First-principles data

reaction Ti(N(CH3)2)2(Cp)* → Ti(N(CH3)2)(Cp)* + N(CH3)2* on N/Ti-terminated TiN(100)
functional: harmonic transition-state theory on r2SCAN+rVV10//rev-vdW-DF2
remark: the same calculation in rev-vdW-DF2 missed its lab check on barriers
log10 of the forward rate constant in s⁻¹ at 200 °C: 0.8
log10 of the forward rate constant in s⁻¹ at 300 °C: 3.1
log10 of the forward rate constant in s⁻¹ at 400 °C: 4.7
log10 of the reverse rate constant in s⁻¹ at 300 °C, per site at unit coverages: 4.8

non-crystalline InGaZnO4, O atom (of a hydroxyl; neighbours Ga at 1.92 Å (which has 4 O), In at 2.22 Å (6 O); H at 0.975 Å; 0.97 Å from the defect) at interstitial H (charge -1; as a hydroxyl; nearest metals Ga at 2.4 Å, Zn at 2.7 Å, In at 2.7 Å, Ga at 2.9 Å and Ga at 3.0 Å)
functional: HSE06 ΔSCF on r2SCAN geometries
remark: a learned potential made the glass; metals trap two of the electrons, and in HSE06 such forms are almost never as stable as charge +1; includes a lasting rearrangement of the glass; without the cell's charged background, about 0.2 eV higher per unit of positive charge
O 1s core-level shift (CLS) from the mean O binding energy in the pristine film: 1.54 eV